First-principles data

| Crystal | Space group | Theory | Remark | Formation energy per atom [eV per atom] |
|---|---|---|---|---|
| O3PbRu | Pm-3m | DFT (PBE) | doubtful: it includes the strain energy of another functional's geometry | -0.88 |